magnesium selenide [R3m, rhombohedral], -1.6% uniaxial strain along [1-100] by PET-MAD-S 1.6+D3(BJ) (machine-learned potential) (remark: without LO-TO splitting) → highest-frequency Γ mode without LO–TO splitting 326 cm⁻¹
Heusler Co2MnSb, at 3 GPa by r²SCAN → lattice parameter a 5.942 Å, ρ 9.327 g cm⁻³, mean nearest-neighbour distance 2.573 Å, shortest Co–neighbor distance in the first coordination shell 2.573 Å, maximum first-shell bond length around cobalt 2.573 Å, volumetric strain -1.592 %
CdBr3 [C2, monoclinic] by r²SCAN (remark: doubtful: it relaxed to a cell whose proportions differ from the given one's by over 8%; without LO-TO splitting) → highest-frequency Γ mode without LO–TO splitting 194 cm⁻¹
BeCd2Te3 [Cmc2_1, orthorhombic] by optB86b-vdW → theoretical direct gap E_g,dir 1.333 eV